According to r2SCAN meta-GGA, RbNaZn<sub>2</sub>P<sub>2</sub> in P-3m1 has an electron effective mass m<sub>n</sub>* (density of states) of 0.60 m0, a 300 K effective density of conduction-band states N<sub>C</sub> of 1.2e+19 per cm³, an energy distance from the lowest conduction band to the next of 0.82 eV, a hole mass of 0.46 m0, a density of states effective mass of holes of 1.3 m0 and a N<sub>v</sub> at 300 K of 3.7e+19 per cm³.